First-principles data

crystal, case, functional, remark, lattice constant a [Å], lattice constant b [Å], lattice constant c [Å], volume per formula unit [Å³], largest deviation of a cell angle from 90° [degrees]
a (001) superlattice of rutile TiO2 and SnO2, "3 and 1 cation planes in turn, stress-free, space group Imma, the ideal rutile cell's axes a ≤ b", PBEsol, not checked against measurements, 4.652, 4.652, 3.012, 32.59, 0.7